gaseous Y(SH)3, name: tris(sulfanyl)yttrium by binary-encounter-Bethe (BEB) theory on G0W0 levels//ωB97X-D3(BJ) (remark: not checked against measurements) → total electron-impact ionization cross section at 10 eV 0.0243 Å², total electron-impact ionization cross section at 12 eV 1.80 Å², total electron-impact ionization cross section at 15 eV 4.88 Å², total electron-impact ionization cross section at 20 eV 9.31 Å², total electron-impact ionization cross section at 30 eV 14.5 Å², total electron-impact ionization cross section at 50 eV 17.7 Å²
gaseous P(tBu), name: (tert-butyl)phosphorus by binary-encounter-Bethe (BEB) theory on G0W0 levels//ωB97X-D3(BJ) (remark: not checked against measurements) → total electron-impact ionization cross section at 10 eV 0.261 Å², total electron-impact ionization cross section at 12 eV 0.983 Å², total electron-impact ionization cross section at 15 eV 2.67 Å², total electron-impact ionization cross section at 20 eV 6.33 Å², total electron-impact ionization cross section at 30 eV 11.4 Å², total electron-impact ionization cross section at 50 eV 15.2 Å²
gaseous YOF, name: fluorooxoyttrium by binary-encounter-Bethe (BEB) theory on Hartree-Fock orbitals with an ωB97M-V threshold (remark: not checked against measurements) → total electron-impact ionization cross section at 10 eV 0.105 Å², total electron-impact ionization cross section at 12 eV 0.646 Å², total electron-impact ionization cross section at 15 eV 1.49 Å², total electron-impact ionization cross section at 20 eV 2.98 Å², total electron-impact ionization cross section at 30 eV 4.88 Å², total electron-impact ionization cross section at 50 eV 6.68 Å²
gaseous Ni(O2CH), name: (formato)nickel by binary-encounter-Bethe (BEB) theory on G0W0 levels//ωB97X-D3(BJ) (remark: not checked against measurements) → total electron-impact ionization cross section at 10 eV 0.146 Å², total electron-impact ionization cross section at 12 eV 0.578 Å², total electron-impact ionization cross section at 15 eV 1.55 Å², total electron-impact ionization cross section at 20 eV 3.31 Å², total electron-impact ionization cross section at 30 eV 5.97 Å², total electron-impact ionization cross section at 50 eV 8.59 Å²